DFT results

| Crystal | Case | Method | Remark | Bader charge of Cs [e] | m_Hirshfeld(Cs) [μB] | N↑ − N↓ [μB] | r_min(Cs–N) [Å] | r_min(Cs–B) [Å] |
|---|---|---|---|---|---|---|---|---|
| one Cs adatom on free-standing monolayer h-BN with a Stone-Wales defect | relaxed adsorption geometry, approach from above | r2SCAN+rVV10 | the atom heals the defect | 0.19 | 0.73 | 1 | 3.69 | 3.71 |